Calculations on MgCd₂F₆ in P-31m (on the lattice of MgZn2F6) with DFT (PBEsol) yield a calculated energy gap of 3.87 eV.

Calculations on C₄H₈N₃O₄As in P1 (at 2 GPa) with DFT (LDA) (remark: doubtful) yield an electron effective mass of 2.22 m0.

Calculations on GdKS₂ in R-3m with hybrid DFT (HSE06) yield a maximum local spin moment of 6.863 μ_B.

Calculations on C2H6N10O2 in P-1 (at 2 GPa) with rVV10 yield a lowest zone-center optical phonon frequency (negative if imaginary) of 69.65 cm^-1.

Calculations on Sr₄Li₃AgTe₄F₄ in I-42m (-3% uniaxial strain along [110]) with TASK (remark: doubtful) yield a harmonic average of the effective mass of holes over crystal directions of 0.630 m0.

With DFT (r2SCAN), we obtain for MgPb₅Se₂Te₄ in P3m1 a stiffness matrix element C44 of 10.45 GPa.

With DFT (r2SCAN), we obtain for La2Pt2SiGe3 in Amm2 (+3% uniaxial strain along [001], other dimensions held) a calculated energy gap of 0.00 eV.

Calculations on LiYbMn₂P₂ in P-3m1 with DFT (PBEsol) (remark: not the ground state; doubtful) yield an average volume per atom of 13.3 Å3/atom.